DFT results

Compound  Symmetry  System  Functional  VBM depth below vacuum [eV]
SrCaSiO4  Pnma  (010) surface  r²SCAN  3.91
RbReO4  I41/a  (001) surface  r²SCAN  7.82